Simulation summary

According to ωB97X-D3(BJ), the vapor-phase oxidative addition reaction between Ir(acac)(CO)2 and HBr yielding IrH(acac)Br(CO)2 (acac: acetylacetonate) (remark: the path may end in a higher isomer of the product) has a Hirshfeld charge on the Ir in the product of 0.23 e. According to HSE06 hybrid DFT, a vacancy of O in rutile TiO2 [P42/mnm] (net spin 0 μB at charge +2 and 1 μB at charge +1) (remark: depends on the cell's size; such values missed their lab check) has a relaxation energy (charge +2, from the geometry of charge +1) of 0.91 eV, a Huang Rhys factor (charge +2, from the geometry of charge +1) of 18, an effective phonon energy (charge +2, along the +2/+1 configuration coordinate) of 43 meV and an effective phonon energy (charge +1, along the +2/+1 configuration coordinate) of 38 meV. According to harmonic transition-state theory on r²SCAN+rVV10//rev-vdW-DF2, the reaction Mo(CO)6* → Mo(CO)5* + CO* on Si-terminated tetragonal MoSi2(112) precovered with 19.4 Mo per nm² (1.65 nm² cell) (remark: the same calculation in rev-vdW-DF2 missed its lab check on clean surfaces' barriers; an adsorbed state may be short-lived; only an estimate, as no saddle converged; may be too fast, as any rise to the separated fragments isn't counted) has a log10 of the forward rate constant in s⁻¹ (200 °C) of 13.0, a log10 of the forward rate constant in s⁻¹ (300 °C) of 13.1 and a log10 of the forward rate constant in s⁻¹ (400 °C) of 13.1. According to DFT (PBEsol), the (221)[1-10] Σ9 symmetric tilt grain boundary in fcc Al (loaded normal to the GB at 0 K, lateral dimensions fixed, 80-site bicrystal, minimum width 5.6 Å, GB spacing 14 Å, 450 eV cutoff, strain relative to the clean bicrystal length, tension positive) has a normal stress (at 0% strain) of 0.6 GPa, a normal stress (at 3% strain) of 3.4 GPa, a normal stress (at 6% strain) of 5.3 GPa, a normal stress (at 9% strain) of 7.0 GPa, a normal stress (at 12% strain) of 7.4 GPa and a normal stress (at 15% strain) of 8.0 GPa. At the r²SCAN+rVV10 level, one Ne atom in non-crystalline Al3O3N (most favorable site in one cell, center to nearest glass atom 2.51 Å before insertion, shortest contact after insertion 2.61 Å for Ne–O, no thermal motion) (remark: a learned potential made the glass) shows a Bader charge of Ne of -0.04 e, a largest displacement of an atom of the glass of 0.10 Å and a strain energy of the glass of 0.03 eV. At the harmonic transition-state theory on RPBE//rev-vdW-DF2 level, the reaction Rh(MeCp)(chd)* → Rh(cyclo[C(CH2)CHCHCHCH])(chd)* + H* on Rh(111) precovered with 1.3 (MeCp) per nm² (1.57 nm² cell, chd: 1,3-cyclohexadiene) (remark: may be too fast, as any rise to the separated fragments isn't counted; the reactant is unbound in this method, so this means little) shows a log10 of the forward rate constant in s⁻¹ (200 °C) of 7.1, a log10 of the forward rate constant in s⁻¹ (300 °C) of 8.0 and a log10 of the forward rate constant in s⁻¹ (400 °C) of 8.7. At the r2SCAN meta-GGA level, SiO2 [P41212] (low-cristobalite structure, pulled along [110], all other stress components zero) (remark: past the first instability in r2SCAN) shows a stiffness of the softest long-wavelength acoustic wave (at 12.5% tensile strain) of 23.6 GPa, a stiffness of the softest long-wavelength acoustic wave (at 13.1% tensile strain) of 18.0 GPa, a stiffness of the softest long-wavelength acoustic wave (at 13.8% tensile strain) of -21.6 GPa and a stiffness of the softest long-wavelength acoustic wave (at 14.4% tensile strain) of 22.4 GPa. At the TASK level, V_O near the SiO2/4H-SiC interface, polar (0001) and (000-1) faces (0.7 Å from interface 2 on the amorphous SiO2 side, C-face (000-1) 4H-SiC/SiO2 interface) (remark: one site in one model; one charge is only metastable; the defect moves or rebonds away from this site; the same calculation in HSE06 missed its lab check) shows a transition level above valence band of 4H-SiC (0/-2) of 3.09 eV. At the r²SCAN with a full core hole level, an O atom (neighbours Ga at 1.77 Å (which has 4 O), Zn at 1.88 Å (4 O), Zn at 1.97 Å (4 O)) in a-In–Ga–Zn–O with cation ratio In:Ga:Zn = 2:1:3 (undefected host, quenched structure no. 2, broadening width 1 eV, energies corrected to reproduce the experimental peak in ZnO) (remark: such values missed their lab check; a learned potential made the glass) shows an onset of the O K-edge absorption (where the cross-section reaches 0.25 Mb) of 532.36 eV, a centroid of the O K-edge absorption (over 528 to 548 eV) of 538.81 eV, a peak energy of the O K-edge absorption (1st of 2 peaks) of 535.0 eV and a peak energy of the O K-edge absorption (2nd of 2 peaks) of 540.9 eV. According to collision-limit rate theory on PW6B95-D3(BJ)//ωB97X-D3(BJ), the gas-phase proton-transfer reaction In(OH)2F + H2O → In(OH)3 + HF (remark: the same calculation in ωB97M-V missed its lab check on rates; no saddle was found, and the real rate may be far lower) has a log10 of an upper bound on the rate constant in cm³ molecule⁻¹ s⁻¹ (100 °C, high-pressure limit) of -14.4, a log10 of an upper bound on the rate constant in cm³ molecule⁻¹ s⁻¹ (200 °C, high-pressure limit) of -13.3, a log10 of an upper bound on the rate constant in cm³ molecule⁻¹ s⁻¹ (300 °C, high-pressure limit) of -12.6 and a log10 of an upper bound on the rate constant in cm³ molecule⁻¹ s⁻¹ (400 °C, high-pressure limit) of -12.2. According to LDA on r²SCAN+rVV10 geometries, a shorted capacitor of wurtzite Al0.67Sc0.33N (0001) between Ti-ended TiN(111) electrodes (8 cation planes thick, ordered alloy with zigzag chains of the rarer cation, rock-salt TiN strained to fit the film, abrupt single-domain model, with 1/3 N removed and 1/3 O added for each outermost cation at its top interface) (remark: not checked against measurements; the electrode is strained by up to 5.6%) has an energy difference between the polarities (polarized up minus down) of -0.66 J/m². According to LAK on r²SCAN geometries, an O atom (neighbours Ga at 1.83 Å (which has 4 O), Ga at 1.91 Å (4 O), Zn at 1.99 Å (4 O); 2.49 Å from the defect) at interstitial H (charge -1; as H on metal; nearest metals Ga at 1.6 Å, Ga at 2.3 Å, Ga at 2.8 Å, Ga at 2.9 Å and Zn at 3.0 Å) in amorphous Ga-Zn oxide (Ga:Zn = 5:1) (remark: such values missed their lab check; a learned potential made the glass; usually not the lowest form at this charge) has a quadrupole coupling C_Q of ¹⁷O of 5.71 MHz and a field-gradient asymmetry η of 0.76. At the binary-encounter-Bethe (BEB) theory on G0W0 levels//ωB97X-D3(BJ) level, gaseous GaMe2(OH) (name: hydroxodimethylgallium) (remark: not checked against measurements) shows an electron energy at the peak of the ionization cross section of 80 eV. At the PBEsol on HSE06 geometries level, the Si_Ge–Al_Ge center in argutite (GeO2) (charge 0, spin 1/2, about Cs symmetry, nucleus: O with 1 Si at 1.78 Å and 2 Ge at 1.90 to 1.95 Å, 2.54 Å from the atom with the most spin, mean of 2 alike) shows an isotropic ¹⁷O hyperfine coupling a of -2.09 MHz, an axial ¹⁷O hyperfine coupling b (A∥ = a + 2b) of -6.57 MHz, a quadrupole coupling eQVzz/h of ¹⁷O of 6.60 MHz and a net spin on the atom (in its Voronoi cell) of 0.038 electrons. At the HSE06 hybrid DFT level, the S_Ge–P_Ge center in diamond-cubic Ge [Fd-3m] (at the measured lattice, charge +1, C3v symmetry, local vibrational mode: the 2nd highest of 2, 2-fold degenerate) shows a harmonic wavenumber (64-site cell, one k-point) of 318 cm-1. At the HSE06 hybrid DFT level, the Ca_La–Ca_La center in rhombohedral LaAlO3 [R-3c] (most stable configuration of each charge state) (remark: not checked against measurements) shows a transition level above valence band (0/-1) of 0.73 eV.